First-principles data

[HSE06 ΔSCF on r2SCAN+rVV10 geometries] bare (110) face of GaAs, surface Ga atom (bonded to 3 As, and to Cl of the adsorbate; 0.6 Å below the adsorbate-free surface's top heavy atom) beside intact adsorbed Cl2, θ = 0.74 nm⁻² (remark: its lab check passed, but had no case like this; its calibration, in a metal, may not carry over; at best metastable, as a reacted form is lower): Ga 2p3/2 core-level binding energy (CLBE, from the surface's pre-adsorption vacuum level, aligned to one measured peak) = 1122.14 eV
[PBEsol ΔSCF on r2SCAN+rVV10 geometries] bare (10-10) face of GaN, surface Ga atom (bonded to 3 N, and to C of the adsorbate; 0.1 Å above the adsorbate-free surface's top heavy atom; one of 2 alike) beside intact adsorbed hexafluorobutadiene, θ = 1.01 nm⁻² (remark: its lab check passed, but had no case like this; its calibration, in a metal, may not carry over): Ga 2p3/2 core-level binding energy (CLBE, from the surface's pre-adsorption vacuum level, aligned to one measured peak) = 1121.74 eV
[HSE06 ΔSCF on r2SCAN+rVV10 geometries] bare β-Ga2O3(010), surface Ga atom (bonded to 3 O, and to O of the adsorbate; level with the adsorbate-free surface's top heavy atom) beside reacted AlMe2(OiPr) (split into C4H10AlO (on Ga and O) and CH3 (on Ga)), coverage 0.73 per nm² (remark: its lab check passed, but had no case like this; the surface is metastable, as it has a lower form; its calibration, in a metal, may not carry over; other products may be lower): Ga 2p3/2 core-level binding energy (CLBE, from the surface's pre-adsorption vacuum level, aligned to one measured peak) = 1123.62 eV